LAK ΔSCF on r2SCAN geometries run on amorphous Ga-Zn-O with Ga:Zn = 1:1, Ga atom (neighbours O at 1.82, 1.82, 1.84 and 1.89 Å; nearest metal Ga at 3.03 Å), sample 5, generated by quenching, no defect introduced (remark: not checked against measurements; a learned potential made the glass) finished: Ga 2p BE shift vs. mean Ga BE of the defect-free film = 0.06 eV
LAK ΔSCF on r2SCAN geometries run on amorphous 1:4:1 indium-gallium-zinc oxide, Ga atom (neighbours O at 1.83, 1.88 and 1.88 Å; H at 1.58 Å; nearest metal Zn at 2.99 Å; 1.58 Å from the defect) at interstitial H (charge -1; as H on metal; nearest metals Ga at 1.6 Å, Ga at 2.1 Å, In at 3.1 Å, Ga at 3.3 Å and Ga at 3.4 Å) (remark: not checked against measurements; a learned potential made the glass; usually not the lowest form at this charge; includes a lasting rearrangement of the glass; without the cell's charged background, about 0.2 eV higher per unit of positive charge) finished: Ga 2p BE shift vs. mean Ga BE of the defect-free film = 0.19 eV
HSE06 ΔSCF on r2SCAN geometries run on amorphous In-Ga-Zn oxide (In:Ga:Zn = 2:3:1), Ga atom (neighbours O at 1.81, 1.83 and 1.88 Å; H at 1.56 Å; nearest metal Ga at 2.78 Å; 1.56 Å from the defect) at interstitial H (charge -1; as H on metal; nearest metals Ga at 1.6 Å, Ga at 2.3 Å, Ga at 2.5 Å, Ga at 2.7 Å and Ga at 3.0 Å) (remark: not checked against measurements; a learned potential made the glass; usually not the lowest form at this charge; without the cell's charged background, about 0.2 eV higher per unit of positive charge) finished: Ga 2p BE shift vs. mean Ga BE of the defect-free film = -0.50 eV
HSE06 ΔSCF run on amorphous HfO2 on amorphous InGaZnO4, Ga atom (bonded to 4 O at 1.82 to 1.91 Å; 3.2 Å from the defect's centre; 4.0 Å into the amorphous InGaZnO4 from the interface) at an O vacancy (charge 0; 2.4 Å into the amorphous InGaZnO4 from the interface) in a stack (remark: atoms' shifts narrowly missed their lab check; one small model of the interface; includes a wider rearrangement of the stack; atoms move off their sites) finished: Ga 2p CLS vs. mean BE inside defect-free a-InGaZnO₄ = 0.15 eV
r2SCAN ΔSCF run on amorphous Ga-Zn oxide (Ga:Zn = 1:2), nearest metal to an H on metal at an O vacancy holding two H (charge +2) (remark: not checked against measurements; a learned potential made the glass; without the cell's charged background, about 0.2 eV higher per unit of positive charge) finished: mean shift in Ga 2p core-electron binding energy (ΔCEBE) across 4 sites where the atom is gallium, measured from that element's average in the defect-free film = 0.41 eV, lowest Ga 2p binding energy shift among 4 Ga sites with respect to the Ga average in the defect-free film = -0.02 eV, shift in Ga 2p core-electron binding energy (ΔCEBE) from the Ga average of the film without defects, maximum of 4 gallium sites = 0.94 eV
HSE06 ΔSCF on r2SCAN geometries run on amorphous Ga-Zn-O with Ga:Zn = 5:1, Ga atom (with a share of the trapped electrons; neighbours O at 1.78, 1.96 and 2.01 Å; nearest metal Ga at 2.38 Å; 3.2 Å from the defect) at interstitial H (charge -1; as a hydroxyl; nearest metals Ga at 2.4 Å, Ga at 2.5 Å, Ga at 2.9 Å, Ga at 3.0 Å and Ga at 3.2 Å) (remark: not checked against measurements; a learned potential made the glass; metals trap two of the electrons; includes a lasting rearrangement of the glass; without the cell's charged background, about 0.2 eV higher per unit of positive charge) finished: Ga 2p BE shift vs. mean Ga BE of the defect-free film = -0.89 eV
LAK ΔSCF on r2SCAN geometries run on amorphous Ga2O3, Ga atom (with a share of the trapped electrons; neighbours O at 1.83, 1.89 and 1.95 Å; nearest metal Ga at 2.52 Å; 1.42 Å from the defect) at an O vacancy (charge 0; the missing O was bonded to 3 Ga; nearest metals Ga at 1.4 Å, Ga at 1.8 Å, Ga at 2.2 Å, Ga at 2.8 Å and Ga at 3.0 Å) (remark: not checked against measurements; a learned potential made the glass) finished: Ga 2p BE shift vs. mean Ga BE of the defect-free film = -0.24 eV
HSE06 ΔSCF on r2SCAN geometries run on amorphous 3:2:1 indium-gallium-zinc oxide, Ga atom (neighbours O at 1.83, 1.91, 1.94 and 2.23 Å; H at 1.63 Å; nearest metal In at 2.84 Å; 1.63 Å from the defect) at an O vacancy holding one H (charge -1; as H on metal; the missing O was bonded to 2 In, 1 Ga and 1 Zn; nearest metals Ga at 1.9 Å, Zn at 2.1 Å, In at 2.2 Å, In at 2.4 Å and In at 3.6 Å) (remark: not checked against measurements; a learned potential made the glass; it may ionize in a larger cell; metals trap two of the electrons, and in HSE06 such forms are almost never as stable as charge +1; without the cell's charged background, about 0.2 eV higher per unit of positive charge) finished: Ga 2p BE shift vs. mean Ga BE of the defect-free film = -0.28 eV